| formula | symmetry | functional | energy of the first plasmon for the polarisation of highest conductivity or averaged over polarisations [eV] |
|---|---|---|---|
| NaW2O6 | I4/mmm | r2SCAN, for the best-conducting or the mean polarisation | 2.02 |